formula	symmetry	theory	remark	ΔHf [eV per atom]
GaAl3P2As2	P3m1, no. 156	GGA-PBEsol	-	-0.46
CsMnInCl6	P312, no. 149	r²SCAN	-	-1.72
La2PdPtSi2	Pc	MACE-MPA-0 (machine-learned potential)	-	-1.05
Ti8Al3Ga3	C2/m, no. 12	r²SCAN	-	-0.46
Ru4IrCo9	P3m1, no. 156	BLYP	doubtful: it includes the strain energy of another functional's geometry	0.17
Cs2AuCdO	P21/m, no. 11	r²SCAN+D3(BJ)	-	-0.76
Mn4Fe8CoNi	C2, no. 5	GGA-PBEsol	doubtful: it relaxed to a cell whose proportions differ from the given one's by over 8%	0.00
V4GaGe	P4/mmm, no. 123	PET-OMat-S (machine-learned potential)	-	-0.25
CaRhGa3	I4mm, no. 107	HSE	doubtful: it includes the strain energy of another functional's geometry	-0.61
Ba2IrBiO6	P-1	rev-vdW-DF2	doubtful: it includes the strain energy of another functional's geometry	-1.93
Ti2Ru3Ga	P4/mmm, no. 123	PET-OMat-S (machine-learned potential)	-	-0.64
MoCrAsP3	Cm, no. 8	GGA-PBEsol	-	-0.46
Ti4InGa	C2/m, no. 12	GGA-PBEsol	-	-0.28
keithconnite (Pd20Te7)	-	vdW-DF-cx	doubtful: it includes the strain energy of another functional's geometry	-0.19
Cs2InBiI6	R3, no. 146	HSE	doubtful	-1.09
CuInSnTe4	I-4	HSE	-	-0.32